{"formula": "tetragonal Cu2LaLuO2Te2", "sg": "P4mm, tetragonal", "xc": "MACE-MPA-0 (machine-learned potential)", "modulus of rigidity (Hill average) [GPa]": 15.85, "modulus of elasticity (Hill average) [GPa]": 44.21, "elastic stiffness c11 [GPa]": 134.6, "elastic stiffness c12 [GPa]": 37.42, "elastic stiffness c13 [GPa]": 49.83, "elastic stiffness c33 [GPa]": 93.07}
{"formula": "monoclinic ordered CsK0.5Rb0.5PtC2", "sg": "Cm, monoclinic", "xc": "DFT-PBEsol", "modulus of rigidity (Hill average) [GPa]": 16.30, "modulus of elasticity (Hill average) [GPa]": 42.92, "mixing enthalpy with respect to P3m1 CsRbPtC2 and P3m1 CsKPtC2 [meV atom⁻¹]": -0.116, "polycrystalline Poisson's ratio ν (Hill average)": 0.317, "aggregate compressional wave velocity VP [km s⁻¹]": 3.425, "transverse sound velocity vt of the polycrystalline aggregate [km s⁻¹]": 1.773}
{"formula": "Ga2Al3As3Sb2", "sg": "Imm2", "xc": "MACE-MPA-0+D3(BJ) (machine-learned potential)", "modulus of rigidity (Hill average) [GPa]": 28.36, "modulus of elasticity (Hill average) [GPa]": 74.87, "polycrystalline Poisson's ratio ν (Hill average)": 0.320, "empirical-model Hv [GPa]": 4.283, "aggregate compressional wave velocity VP [km s⁻¹]": 4.842, "transverse sound velocity vt of the polycrystalline aggregate [km s⁻¹]": 2.492}
{"formula": "orthorhombic Pd2Ta", "sg": "Cmcm, orthorhombic", "xc": "MACE-MPA-0 (machine-learned potential)", "remark": "doubtful", "modulus of rigidity (Hill average) [GPa]": 69.42, "modulus of elasticity (Hill average) [GPa]": 188.2, "highest Γ-point phonon frequency of the simulation cell [cm^-1]": 208.6, "polycrystalline Poisson's ratio ν (Hill average)": 0.355, "aggregate compressional wave velocity VP [km s⁻¹]": 4.784, "transverse sound velocity vt of the polycrystalline aggregate [km s⁻¹]": 2.267}
{"formula": "monoclinic Ca2O8Zr3", "sg": "C2/m, monoclinic", "xc": "DFT-PBEsol", "modulus of rigidity (Hill average) [GPa]": 50.81, "modulus of elasticity (Hill average) [GPa]": 133.6, "polycrystalline Poisson's ratio ν (Hill average)": 0.315, "aggregate compressional wave velocity VP [km s⁻¹]": 6.556, "transverse sound velocity vt of the polycrystalline aggregate [km s⁻¹]": 3.410}
{"formula": "orthorhombic CuPtZr4", "sg": "Cmmm, orthorhombic", "xc": "MACE-MPA-0 (machine-learned potential)", "modulus of rigidity (Hill average) [GPa]": 54.54, "modulus of elasticity (Hill average) [GPa]": 145.2, "polycrystalline Poisson's ratio ν (Hill average)": 0.331, "aggregate compressional wave velocity VP [km s⁻¹]": 4.976, "transverse sound velocity vt of the polycrystalline aggregate [km s⁻¹]": 2.498, "elastic-constant Debye temperature TD [K]": 308.6}
{"formula": "Ca2CuSnN", "sg": "P4/mmm", "xc": "MACE-MPA-0 (machine-learned potential)", "modulus of rigidity (Hill average) [GPa]": 28.48, "modulus of elasticity (Hill average) [GPa]": 71.76, "elastic stiffness c11 [GPa]": 84.19, "elastic stiffness c12 [GPa]": 13.78, "elastic stiffness c13 [GPa]": 28.97, "elastic stiffness c33 [GPa]": 167.1}
{"formula": "tetragonal AlAu6Mo", "sg": "P4/mmm, tetragonal", "xc": "PET-OMat-S (machine-learned potential)", "remark": "not the ground state", "modulus of rigidity (Hill average) [GPa]": 9.78, "modulus of elasticity (Hill average) [GPa]": 28.59, "elastic stiffness c11 [GPa]": 134.7, "elastic stiffness c12 [GPa]": 121.2, "elastic stiffness c13 [GPa]": 121.5, "elastic stiffness c33 [GPa]": 134.2}
{"formula": "tetragonal Al2Co3Hf", "sg": "P4/mmm, tetragonal", "xc": "SevenNet-0 (machine-learned potential)", "modulus of rigidity (Hill average) [GPa]": 51.63, "modulus of elasticity (Hill average) [GPa]": 141.1, "elastic stiffness c11 [GPa]": 247.0, "elastic stiffness c12 [GPa]": 161.6, "elastic stiffness c13 [GPa]": 157.4, "elastic stiffness c33 [GPa]": 177.3}
{"formula": "orthorhombic ordered Sn0.5Si0.5HfO4", "sg": "Immm, orthorhombic", "xc": "PET-OMAD-S (machine-learned potential)", "modulus of rigidity (Hill average) [GPa]": 100.9, "modulus of elasticity (Hill average) [GPa]": 262.2, "polycrystalline Poisson's ratio ν (Hill average)": 0.300, "aggregate compressional wave velocity VP [km s⁻¹]": 6.702, "transverse sound velocity vt of the polycrystalline aggregate [km s⁻¹]": 3.585, "elastic-constant Debye temperature TD [K]": 533.8}
{"formula": "CsIrS2", "sg": "R3m", "xc": "PET-OMat-S (machine-learned potential)", "modulus of rigidity (Hill average) [GPa]": 37.14, "modulus of elasticity (Hill average) [GPa]": 94.26, "elastic stiffness c11 [GPa]": 141.7, "elastic stiffness c12 [GPa]": 44.40, "elastic stiffness c13 [GPa]": 36.12, "elastic stiffness c33 [GPa]": 103.9}
{"formula": "rhombohedral Cl6CsInNa2", "sg": "R3, rhombohedral", "xc": "DFT-PBEsol", "modulus of rigidity (Hill average) [GPa]": 6.14, "modulus of elasticity (Hill average) [GPa]": 16.28, "elastic stiffness c11 [GPa]": 24.12, "elastic stiffness c12 [GPa]": 11.98, "elastic stiffness c13 [GPa]": 9.95}
{"formula": "trigonal ordered LiTa0.5Nb0.5O2", "sg": "P-3m1, trigonal", "case": "periodic 2/2 multilayer", "xc": "PET-OMat-S+D3(BJ) (machine-learned potential)", "modulus of rigidity (Hill average) [GPa]": 100.8, "modulus of elasticity (Hill average) [GPa]": 250.8, "polycrystalline Poisson's ratio ν (Hill average)": 0.245, "aggregate compressional wave velocity VP [km s⁻¹]": 6.205, "transverse sound velocity vt of the polycrystalline aggregate [km s⁻¹]": 3.608, "elastic-constant Debye temperature TD [K]": 564.1}
{"formula": "monoclinic Al2Ga4N4PSb", "sg": "Cm, monoclinic", "xc": "PET-OMat-S (machine-learned potential)", "modulus of rigidity (Hill average) [GPa]": 61.38, "modulus of elasticity (Hill average) [GPa]": 155.2, "highest Γ-point phonon frequency of the simulation cell [cm^-1]": 642.9, "polycrystalline Poisson's ratio ν (Hill average)": 0.265, "empirical-model Hv [GPa]": 9.268, "aggregate compressional wave velocity VP [km s⁻¹]": 6.191}
{"formula": "monoclinic Co4Fe6NiPt", "sg": "C2/m, monoclinic", "xc": "PET-OMat-S (machine-learned potential)", "modulus of rigidity (Hill average) [GPa]": 54.28, "modulus of elasticity (Hill average) [GPa]": 147.1, "polycrystalline Poisson's ratio ν (Hill average)": 0.355, "aggregate compressional wave velocity VP [km s⁻¹]": 5.041, "transverse sound velocity vt of the polycrystalline aggregate [km s⁻¹]": 2.387, "elastic-constant Debye temperature TD [K]": 349.5}
{"formula": "tetragonal C2La2Pb3SiW4", "sg": "I4mm, tetragonal", "xc": "MACE-MPA-0 (machine-learned potential)", "modulus of rigidity (Hill average) [GPa]": 50.95, "modulus of elasticity (Hill average) [GPa]": 133.7, "elastic stiffness c11 [GPa]": 247.4, "elastic stiffness c12 [GPa]": 127.5, "elastic stiffness c13 [GPa]": 76.69, "elastic stiffness c33 [GPa]": 117.4}